Simulation summary

We ran r²SCAN on an In atom (bonded to 6 O; 3.12 Å from the defect) at interstitial H (charge +1; as a hydroxyl; nearest metals Ga at 2.6 Å, In at 2.7 Å, In at 2.8 Å, In at 2.8 Å and Ga at 3.1 Å) in amorphous In-Ga-O with In:Ga = 2:1 (remark: not checked against measurements; a learned potential made the glass; without the cell's charged background, about 0.2 eV higher per unit of positive charge; with the core hole its sign may differ) and found that its initial-state chemical shift of the In 1s binding energy from its mean in the defect-free film is 0.43 eV and its defect-induced initial-state shift in the In 1s binding energy of the same atom is 0.11 eV.